{"compound": "amorphous InGaO_x (In/Ga = 1/5)", "system": "O atom (of a hydroxyl; neighbours Ga at 1.97 Å (which has 6 O), In at 2.21 Å (5 O), In at 2.63 Å (5 O); H at 0.992 Å; 0.99 Å from the defect) at interstitial H (charge -1; as a hydroxyl; nearest metals Ga at 2.4 Å, Ga at 2.4 Å, In at 2.5 Å, In at 2.6 Å and Ga at 3.0 Å)", "method": "r²SCAN ΔSCF", "remark": "a learned potential made the glass; metals trap two of the electrons, and in HSE06 such forms are almost never as stable as charge +1; without the cell's charged background, about 0.2 eV higher per unit of positive charge", "O 1s XPS binding energy shift vs. the mean over O atoms in the defect-free film [eV]": 0.22}
{"compound": "boron nitride", "space_group": "F-43m, No. 216", "system": "C substituting for B, defect charge -1, C relaxes away from the ideal site", "method": "HSE06", "smallest eigenvalue of the on-site force-constant matrix of C [eV/Å²]": 30.9, "intermediate principal on-site spring constant k_mid of carbon [eV/Å²]": 48.7, "on-site spring constant k_max of carbon in the direction of greatest stiffness [eV/Å²]": 50.0}
{"compound": "gaseous GaCl3(NHMe2)", "system": "name: trichloro(dimethylamine)gallium", "method": "ωB97M-V//ωB97X-D3(BJ)", "ΔE for relaxation of the cation from the neutral geometry to a weakly bound fragment complex [eV]": -1.39}
{"compound": "polar Pca2₁ phase of Hf0.5Zr0.5O2 with 9.38 cat.% Co and compensating vacancies on 4.69% of O sites", "system": "stress-free, Zr15Hf14Co3O61 SQS supercell, one configuration", "method": "r²SCAN+rVV10", "average dynamical charge of Co, Born (transverse) [e]": 2.31, "average dynamical charge of Hf, Born (transverse) [e]": 5.17, "average dynamical charge of Zr, Born (transverse) [e]": 5.31, "average dynamical charge of O, Born (transverse) [e]": -2.60}
{"compound": "rock-salt MgO with 6 Be for Mg in 16 formula units", "system": "one quasi-random cell, stress-free, space group P1, pseudocubic axes a ≤ b ≤ c, single domain at 0 K and fixed strain", "method": "PBEsol", "remark": "the same calculation in r2SCAN+rVV10 missed its lab check; the rock-salt cell is probably only metastable; the rock-salt cell is far from its ideal form; r2SCAN+rVV10 misses the rise in permittivity seen in real (Be,Mg)O films", "lowest principal static dielectric constant": 7.69, "median eigenvalue of the static permittivity tensor ε_s": 9.58, "maximum static dielectric eigenvalue ε_max": 12.3}
{"compound": "gaseous C2F3Br", "system": "name: bromotrifluoroethylene", "method": "r²SCAN-D4//ωB97X-D3(BJ)", "remark": "not checked against measurements", "adiabatic electron affinity (AEA) [eV]": 0.81, "vertical detachment energy of the anion [eV]": 2.94}
{"compound": "SrTiO3 perovskite (2 Ta_Ti + 1 Sr vacancy per 4 f.u.)", "system": "0 K clamped monodomain response, lowest-energy atomic arrangement found, zero-stress geometry in C2, axes a_pc ≤ b_pc ≤ c_pc", "method": "PBEsol", "remark": "the same calculation in r2SCAN+rVV10 missed its lab check; the cell is polar, so this may be a frozen ferroelectric's response; omits the quantum motion that keeps real SrTiO3 non-polar", "relative permittivity ε_r in the a direction from the D–E chord between ±1 MV/cm": 184, "field-induced polarization along a at 1 MV/cm [μC cm⁻²]": 16.17, "a-axis stored energy density U at 1 MV/cm [J/cm³]": 5.81}
{"compound": "cyclo[C(CH2CH3)CH2CH2CH2CH2] on Ru/Si-terminated CsCl-type RuSi(110)", "method": "rev-vdW-DF2", "remark": "this method missed its lab check", "formation energy relative to CH4(g) and H2(g) [eV]": 4.83}